optB86b-vdW gives Ge2Se in Cmcm, No. 63 a crystal density of 4.98 g/cm^3, a decomposition energy ΔEd (compound minus competing phases) of 82 meV atom⁻¹ and a density of states at the Fermi energy of 0.07 per eV per atom.

In the lab, AlZr (Cmcm) shows a density of 5.02 g/cm³ (X-ray density, Guinier X-ray diffraction). optB86b-vdW predicts that CrB-type AlZr in Cmcm, No. 63 has a crystal density of 5.04 g/cm^3, a decomposition energy ΔEd (compound minus competing phases) of 25 meV atom⁻¹ and a density of states at the Fermi energy of 0.66 per eV per atom.

r2SCAN+rVV10 gives the erbium cobalt telluride Er5Co2Te2 in Cmcm, No. 63 a crystal density of 9.44 g/cm^3, a decomposition energy ΔEd (compound minus competing phases) of -9 meV atom⁻¹ and a density of states at the Fermi energy of 0.48 per eV per atom.

r2SCAN+U+rVV10 gives Fe3Ca3SbSi2O14 in P321, No. 150 a crystal density of 3.99 g/cm^3 and a decomposition energy ΔEd (compound minus competing phases) of 56 meV atom⁻¹.